Calculated properties

crystal  space group  system  method  remark  cell volume per atom [Å³/atom]
orthorhombic SrMg2Bi2  Fmmm, orthorhombic  -  Hartree-Fock  -  34
NbV2SiC4  P3m1  -  HSE06 hybrid DFT  -  12
CdZnSeTe  R3m  -0.8% biaxial strain in the (10-10) plane  DFT-LDA  -  28
monoclinic Cu10InSn  C2/m, monoclinic  (010) in-plane biaxial strain of -2.4%  r2SCAN meta-GGA  -  13
4H-SnS2  -  -  r2SCAN+rVV10  -  23
HfZrMo2Si2  Cm  -  vdW-DF-cx  -  16
rhombohedral Cd7STe6  R-3m, rhombohedral  -  DFT (PBEsol)  -  26
Cs2KRbAu2P2  Pm  at 4 GPa  HSE06 hybrid DFT  -  29
rhombohedral MgCdZn2S4  R3m, rhombohedral  under uniaxial strain of -2.4% in the [11-20] direction  DFT-LDA  -  21
tetragonal HfTaMo2  P4/mmm, tetragonal  -  r2SCAN meta-GGA  -  17
rhombohedral Sc2SeTe2  R-3m, rhombohedral  -  optB86b-vdW  -  27
orthorhombic V2Co  Fmmm, orthorhombic  -  PET-OMat-S (machine-learned potential)  doubtful: it relaxed to a cell whose proportions differ from the given one's by over 8%  12